compound & system & functional & remark & segregation energy from a substitutional site in bulk NiAl (negative if bound) [eV] \\
\hline
S substituting for Al at the Σ3 (111)[1$\bar{1}$0] symmetric tilt grain boundary in NiAl with the CsCl structure & solute swapped for an Al atom 1.8 Å from the plane of the boundary, one per 0.57 nm² of boundary area & r²SCAN & not checked against measurements & -0.96 \\